First-principles data

r2SCAN meta-GGA run on AgMo6S8 (R-3), (10-11) surface finished: CH₄ adsorption energy ΔE_ads in the molecular state from r2SCAN = -0.25 eV
r2SCAN meta-GGA run on MgZn2Te3 (Cc), (010) surface finished: CH₄ adsorption energy ΔE_ads in the molecular state from r2SCAN = -0.16 eV
r2SCAN meta-GGA run on lithium barium phosphide LiBaP (P6₃/mmc), (101̄2) face finished: CH₄ adsorption energy ΔE_ads in the molecular state from r2SCAN = -0.15 eV
r2SCAN meta-GGA run on L21 Ni₂HfAl, (110) face finished: CH₄ adsorption energy ΔE_ads in the molecular state from r2SCAN = -0.27 eV
r2SCAN meta-GGA run on barium gallium arsenide BaGa₂As₂ (P2₁/c), (121) face finished: CH₄ adsorption energy ΔE_ads in the molecular state from r2SCAN = -0.16 eV
r2SCAN meta-GGA run on SrY4O6 (Cmcm), (130) surface finished: CH₄ adsorption energy ΔE_ads in the molecular state from r2SCAN = -0.18 eV
r2SCAN meta-GGA run on lutetium rhodium boride LuRh₄B₄ (P4₂/nmc), (001) face finished: CH₄ adsorption energy ΔE_ads in the molecular state from r2SCAN = -0.40 eV
r2SCAN meta-GGA run on Sr9Ge5 (P63/m), (0001) surface finished: CH₄ adsorption energy ΔE_ads in the molecular state from r2SCAN = -0.12 eV
r2SCAN meta-GGA run on neodymium thorium nitride NdTh₂N₃ (Fddd), (010) face finished: CH₄ adsorption energy ΔE_ads in the molecular state from r2SCAN = -0.12 eV
r2SCAN meta-GGA run on TiRh₈ intermetallic (I4/mmm), (301) face finished: CH₄ adsorption energy ΔE_ads in the molecular state from r2SCAN = -0.13 eV
r2SCAN meta-GGA run on dysprosium nickel phosphide DyNi₄P₃ (P4/mmm), (102) face finished: CH₄ adsorption energy ΔE_ads in the molecular state from r2SCAN = -0.21 eV
r2SCAN meta-GGA run on Y12Ni6Bi (Im-3), (110) surface finished: CH₄ adsorption energy ΔE_ads in the molecular state from r2SCAN = -0.19 eV
r2SCAN meta-GGA run on dysprosium nickel germanide DyNiGe (Pnma), (101) face finished: CH₄ adsorption energy ΔE_ads in the molecular state from r2SCAN = -0.25 eV
r2SCAN meta-GGA run on Cd₂TeSe (P4̄m2), (110) face finished: CH₄ adsorption energy ΔE_ads in the molecular state from r2SCAN = -0.08 eV
r2SCAN meta-GGA run on Zr₂CoCuSn₂ intermetallic (P3m1), (101̄2) face finished: CH₄ adsorption energy ΔE_ads in the molecular state from r2SCAN = -0.32 eV
r2SCAN meta-GGA run on D023 hafnium trialuminide (I4/mmm), (114) face finished: CH₄ adsorption energy ΔE_ads in the molecular state from r2SCAN = -0.18 eV